DFT results

compound & space group & functional & remark & lattice constant a [angstrom] & mean first-shell distance ⟨R⟩ for the P site [angstrom] \\
\hline
Ba₈P₄OH₂ & I4/mmm, tetragonal & DFT (PBEsol) & doubtful & 4.966 & 3.532 \\